Calculated properties

| crystal | space group | case | method | remark | result |
|---|---|---|---|---|---|
| Li<sub>4</sub>Sr<sub>2</sub>AsPH<sub>2</sub> | Amm2 | - | HSE06 | - | cell volume per atom 17 Å3/atom |
| Sc<sub>5</sub>SeS<sub>5</sub> | P-1 | Hf<sub>Sc</sub> center (site 2 of 3), 1 out of 15 | r2SCAN+SOC | - | electronic DOS in a window of about ±0.4 eV centered on the Fermi energy 0.379 states/eV per atom |
| CuI<sub>2</sub>Cl | P2<sub>1</sub>/m | - | GW (G0W0 from r2SCAN) | - | calculated bandgap energy 1.3 eV |
| Nb3ON2 | P4/mmm | - | r2SCAN | - | electronic DOS in a window of about ±0.4 eV centered on the Fermi energy 0.438 states/eV per atom |
| Sr<sub>4</sub>Zn<sub>2</sub>N<sub>2</sub>AsP | Pm | - | PBEsol | - | ρ<sub>calc</sub> 4.717 g/cm^3; average distance from each atom to its closest neighbor 2.262 angstrom; lattice parameter a 6.796 angstrom; unit-cell parameter b 3.959 angstrom; c 8.458 angstrom; interaxial angle β in the conventional cell 107.9 ° |
| Ag<sub>3</sub>VSe<sub>4</sub> | P-43m | v<sub>Ag</sub>[0] center, 32-atom supercell, elemental reference states | r2SCAN | - | formation energy 0.6 eV |
| CaLaBi<sub>6</sub> | P4/mmm | As<sub>Bi</sub> center (next to 8 Bi and 4 Ca), 1 out of 24 | HSE06 | doubtful: it includes the strain energy of another functional's geometry | substitution energy E<sub>sub</sub> 0.1 eV |
| LuPb<sub>2</sub> | I4/mmm | (100) surface plane, 11.5 Å thin film | vdW-DF2 | doubtful: it includes the strain energy of another functional's geometry | γ<sub>surf</sub> 0.5 J m⁻² |
| Nb<sub>2</sub>Ru<sub>6</sub>B | Fm-3m | - | PBEsol | - | electronic DOS in a window of about ±0.2 eV centered on the Fermi energy 0.696 states/eV per atom; G<sub>Hill</sub> 149.7 GPa; polycrystalline Young's modulus (Hill) 384.6 GPa; C<sub>11</sub> 457.9 GPa; C<sub>12</sub> 217.2 GPa; C<sub>44</sub> 173.3 GPa |
| CoCu<sub>2</sub>Al<sub>2</sub> | I4mm | (110) surface plane, 8.4 Å thin film | HISS | - | calculated bandgap energy 0.0 eV |
| InAt<sub>3</sub> | C2/m | atomically thin sheet, 1L nanosheet | LDA | doubtful: it includes the strain energy of another functional's geometry | formation energy -0.5 eV per atom |
| In<sub>2</sub>GaN<sub>3</sub> | P-3m1 | (10-10) surface plane, 5.5 Å thin film | vdW-DF | - | calculated bandgap energy 0.0 eV |
| Mg<sub>4</sub>Ag<sub>3</sub> | R-3 | V<sub>Mg</sub>[0] center (next to 6 Ag and 8 Mg), supercell size: 28 atoms, chemical potential limit: Ag-rich | LAK | doubtful: it includes the strain energy of another functional's geometry | formation energy 0.1 eV |
| La<sub>3</sub>Te<sub>2</sub>S | P-3m1 | V<sub>La</sub>[0] center (next to 6 Te), 24-atom host supercell | N12 | - | electronic DOS in a window of about ±0.4 eV centered on the Fermi energy 0.969 states/eV per atom |
| powellite (calcium molybdate) | - | Co<sub>Mo</sub> center, 1 out of 4 | HISS | - | calculated gap between the highest occupied and lowest unoccupied levels 2.670 eV; net spin magnetic moment per cell 3 Bohr magnetons; largest local spin magnetic moment μ<sub>spin</sub> 2.037 Bohr magnetons |
| TaMnGa<sub>2</sub> | P4/mmm | - | PBEsol+DMFT | - | maximum long-time d-shell magnetic moment in the paramagnetic phase 3.090 Bohr magnetons; largest unscreened (instantaneous) d-shell local moment 3.336 Bohr magnetons |